DFT results

tetragonal Sr$_2$ZrRuO$_6$ (I4/m), +2% biaxial strain in the (001) plane; LDA; net magnetic moment: 0.20 μB/atom